First-principles data

Formula; Symmetry; Functional; Result
Cd6S5Se; C222; PET-OMat-S (machine-learned potential); mean atomic volume 26.7 Å^3/atom
Mn4C3O; R-3m; PBEsol+DMFT; "maximum long-time d-shell magnetic moment in the paramagnetic phase 2.904 μB; maximum equal-time d-shell moment 3.231 μB"